Simulation summary

Within r2SCAN, an O atom (bonded to 2 Ga and 1 Zn; 3.47 Å from the defect) at interstitial H (charge -1; as a hydroxyl; nearest metals Ga at 2.4 Å, In at 2.5 Å, Zn at 2.5 Å, In at 2.8 Å and In at 2.8 Å) in InGaZnO4 (amorphous, quench rate = 270 K/ps) (remark: such values missed their lab check; a learned potential made the glass; metals trap two of the electrons, and in HSE06 such forms are almost never as stable as charge +1; includes a lasting rearrangement of the glass) is found to have a quadrupole coupling C_Q of ¹⁷O of 4.83 MHz and a field-gradient asymmetry η of 0.52.